With HSE, we obtain for Sr2Ni2Si5Ge (space group Amm2) (at 6 GPa) a V/N of 16.3 Å^3/atom.